Pt2Hf2S3Se5, 2D slab by WC (remark: doubtful) => VBM depth below vacuum 5.50 eV
orthorhombic PtSrH4 (Immm), (001) surface, thickness t = 10.5 Å by WC => electron affinity 4.17 eV
cubic Al12Mn (Im-3), Mn-site Fe, 1 out of 4 by r2SCAN+rVV10 => substitution energy E_sub 0.24 eV
KCrO2 (P63/mmc), (11-20) surface, 4.6 Å film by PBEsol (remark: not the ground state) => maximum local spin moment 2.408 Bohr magnetons
In2AlSb3 (Pmmn) by PBEsol => electronic DOS in a window of about ±0.4 eV centered on the Fermi energy 0.347 states/eV per atom
tetragonal Al2Co3Mg (P4/mmm), (110) surface, thickness t = 4.0 Å by LDA (remark: doubtful: it includes the strain energy of another functional's geometry) => surface formation energy 2.26 J/m²
Ir5RhAl6 (Cmmm) by r2SCAN+SOC => electronic DOS in a window of about ±0.4 eV centered on the Fermi energy 0.276 states/eV per atom
YSi2, (110)-cut slab, about 8 Å thick, with lanthanum in place of the outermost yttrium by r2SCAN => electronic DOS in a window of about ±0.2 eV centered on the Fermi energy 0.402 states/eV per atom
tetragonal Al4Cu3PdLa2 (P-4m2) by HSE06 => electronic DOS in a window of about ±0.4 eV centered on the Fermi energy 0.548 states/eV per atom
triclinic AuAg3In4As8 (P-1) by PET-MAD-S 1.6 (machine-learned potential) (remark: doubtful: it relaxed to a cell whose proportions differ from the given one's by over 8%) => transverse acoustic velocity vT in polycrystalline form 1.615 km s⁻¹, ΘD (elastic) 189.4 K
tetragonal PtMo (P4/mmm), (101) surface, thickness t = 4.5 Å by BEEF-vdW => workfunction 5.24 eV
monoclinic SnCdK2S4 (C2), neutral native K interstitial, 32-atom supercell, referenced to the pure elements by r2SCAN+rVV10 => formation energy E_f 0.05 eV